First-principles data

ordered Mo0.25W0.75S3 (P4) / r²SCAN+D3(BJ) / hole effective mass (harmonic mean over directions) 1.634 m0
Mg3Cd2Be3S8 (Cmm2) / DFT (r2SCAN) (remark: doubtful) / hole effective mass (harmonic mean over directions) 0.646 m0
ScGeBiTe4 (R3m) / r²SCAN+rVV10 / hole effective mass (harmonic mean over directions) 0.334 m0
ScYO3 (Cm) / DFT (LDA) (remark: doubtful) / hole effective mass (harmonic mean over directions) 1.332 m0
ordered Zn0.5Cd0.5SnO3 (Cm) / DFT (PBE) (remark: doubtful) / hole effective mass (harmonic mean over directions) 2.200 m0
2H-PbI2, free-standing 2D crystal, 1-layer / DFT (LDA) / hole effective mass (harmonic mean over directions) 1.117 m0
K4ZnPAs (R3m) / DFT (PBEsol) (remark: doubtful) / hole effective mass (harmonic mean over directions) 2.281 m0
ordered ZrNCl0.75Br0.25, free-standing 2D crystal / DFT (r2SCAN) / hole effective mass (harmonic mean over directions) 0.493 m0
ordered Al0.5In1.5O3 (R3) / PBEsol+D3 (remark: doubtful) / hole effective mass (harmonic mean over directions) 2.137 m0
InSbSe3 (R3m) / PBE+D4 / hole effective mass (harmonic mean over directions) 0.356 m0 / isotropic shear modulus μ (Hill approximation) 18.35 GPa / Hill Young's modulus EH 47.55 GPa / elastic stiffness coefficient c11 86.96 GPa / elastic stiffness coefficient c12 35.42 GPa
WSTe (R3m), free-standing 2D crystal, 1-layer / PBE+D3(BJ) / hole effective mass (harmonic mean over directions) 8.213 m0
ordered Hf0.5Ti0.5NBr0.5Cl0.5 (Pm) / optB88-vdW (remark: doubtful) / hole effective mass (harmonic mean over directions) 0.515 m0